* Cu_4/H:Si(100)-(2×1), each dimer atom singly H-capped, lowest-energy geometry found, no chemical reaction with the support: r²SCAN+rVV10 (remark: this method missed its lab check; an atom lies within the surface; includes the cost of raising sunken adatoms to the surface; rests on an intact structure that is metastable against reacting with the surface; the flat form isn't level) energy gain per atom on clustering of isolated adatoms (positive if clustering is favourable) 0.54 eV, reaction energy for cluster(N) → cluster(N−1) + isolated adatom, all adsorbed 0.95 eV
* Au_6/h-BN monolayer, lowest-energy geometry found, no chemical reaction with the support: rev-vdW-DF2 (remark: the same calculation in r2SCAN+rVV10 missed its lab check) energy gain per atom on clustering of isolated adatoms (positive if clustering is favourable) 1.74 eV, reaction energy for cluster(N) → cluster(N−1) + isolated adatom, all adsorbed 2.93 eV, formation energy per atom relative to the bulk metal 1.25 eV, average energy per atom needed to remove all atoms of the cluster from the surface to vacuum as free atoms 2.12 eV, E<sub>frag</sub> (4 + 2 atoms, fragments adsorbed) 1.90 eV, E<sub>frag</sub> (3 + 3 atoms, fragments adsorbed) 3.35 eV